| formula | space group | case | theory | remark | result |
|---|---|---|---|---|---|
| orthorhombic RbPS3 | Immm, orthorhombic | - | hybrid DFT (HSE06) | - | calculated largest Eg near the Fermi energy 2.928 eV; calculated E_LUMO − E_HOMO 2.928 eV |
| triclinic Nb10Ga3Sn3 | P1, triclinic | neutral Ga monovacancy (next to 2 Ga and 8 Nb), 32-atom cell | hybrid DFT (HSE06) | - | average DOS within approximately ±0.4 eV of the Fermi level 0.502 states/eV per atom |
| L10 NbIr | - | Nb-site Cd, 1 in 16 | DFT (r2SCAN) | - | substitution energy E_sub 1.58 eV |
| ZrTi3MoC4 | Cm | - | DFT (r2SCAN) | - | ΔEf -0.81 eV per atom |
| orthorhombic RhCu5Al6(010) surface | Cmmm, orthorhombic | 18.9 Å film | GAM | doubtful: it includes the strain energy of another functional's geometry | surface energy γ 1.53 J/m^2 |
| trigonal WMo3Se7Te | P3m1, trigonal | W-site In, 1 in 4 | MS0 | doubtful | net μ_spin per cell 0.111 μB; maximum spin magnetic moment on a single atom 0.018 μB |
| cubic PdZn3(111) surface | Pm-3m, cubic | 4.4 Å film | OFR2 | - | work function 4.42 eV |
| Nb4Ru5Zn | P4/mmm | - | hybrid DFT (HSE06) | - | calculated energy band gap 0.00 eV |
| rhombohedral Ti2Ta2Ru3Cu | R3m, rhombohedral | - | vdW-DF2 | doubtful: it includes the strain energy of another functional's geometry | ΔEf -0.33 eV per atom |
| orthorhombic Fe3Co2Pd4Ni3 | Pmm2, orthorhombic | neutral Pd-on-Co antisite defect (next to 2 Co, 4 Fe and 6 Pd), 48-atom cell, from the pure elements | DFT (r2SCAN) | - | energy of formation -0.26 eV |
| Sn3Se2S4 | - | 2D sheet | DFT (r2SCAN) | - | conduction band minimum below the vacuum level 5.16 eV |
| CdHg3SeTe3 | R3m | Br substituting for Se, 1 in 4 | hybrid DFT (HSE06) | doubtful: it includes the strain energy of another functional's geometry | substitution energy E_sub -0.25 eV |